Formula; Symmetry; System; Functional; Result
intermetallic NiAuSn6; C2/m; arsenic substitutional on tin (AsSn) (site 3 of 4), 1-in-24 replacement; hybrid DFT (HSE06); D(E) averaged from about 0.4 eV below to about 0.4 eV above EF 0.392 states/eV per atom
intermetallic V8Rh; I4/mmm; hafnium substitutional on vanadium (Hf(V)) (next to 8 V), 1-in-24 replacement; r2SCAN+rVV10; D(E) averaged from about 0.4 eV below to about 0.4 eV above EF 1.077 states/eV per atom
Sr4Rh2Au2CN; I4/mmm; -; GAM; "D(E) averaged from about 0.4 eV below to about 0.4 eV above EF 0.349 states/eV per atom; maximum phonon frequency at Γ (simulation cell) 818.5 cm-1; mixing enthalpy with respect to P4/mmm Sr2RhAuN and P4/mmm Sr2RhAuC -38.57 meV atom⁻¹"
intermetallic Pt4Cu3; R3; gold substitutional on platinum (AuPt) (site 1 of 2), 1-in-16 replacement; r2SCAN+SOC; D(E) averaged from about 0.4 eV below to about 0.4 eV above EF 0.717 states/eV per atom
intermetallic TiIrCo2; P4/mmm; -; DFT-PBEsol; D(E) averaged from about 0.4 eV below to about 0.4 eV above EF 1.147 states/eV per atom
MgAg4Al2; R-3m; Sn substituting for Mg, 1 in 4; HSEsol; D(E) averaged from about 0.4 eV below to about 0.4 eV above EF 0.271 states/eV per atom
intermetallic CrPt2Al; P4/mmm; neutral aluminum-on-chromium antisite (AlCr), supercell of 32 atoms; DFT (LDA); "D(E) averaged from about 0.4 eV below to about 0.4 eV above EF 0.602 states/eV per atom; spin polarisation near the Fermi level 40.17 %; total spin moment per cell 25.28 Bohr magnetons; largest single-site spin moment (m_max) 3.108 Bohr magnetons"
Ca9Bi3N2 (calcium bismuth nitride); P-3m1; neutral carbon interstitial (C(i)), supercell of 28 atoms; hybrid DFT (HSE06); D(E) averaged from about 0.4 eV below to about 0.4 eV above EF 0.025 states/eV per atom
ZrNb2Al; P4/mmm; -; r2SCAN+SOC; D(E) averaged from about 0.4 eV below to about 0.4 eV above EF 0.894 states/eV per atom
La2YGaN (lanthanum yttrium gallium nitride); P4/mmm; -; LAK; D(E) averaged from about 0.4 eV below to about 0.4 eV above EF 0.451 states/eV per atom
ordered Sn3AsSe1.5S0.5; P-1; neutral selenium vacancy (VSe) (site 2 of 2), supercell of 36 atoms; hybrid DFT (HSE06); D(E) averaged from about 0.4 eV below to about 0.4 eV above EF 0.273 states/eV per atom
Ti5Al2CN2; R-3m; neutral nitrogen vacancy (VN), supercell of 40 atoms; HSE03; D(E) averaged from about 0.4 eV below to about 0.4 eV above EF 0.374 states/eV per atom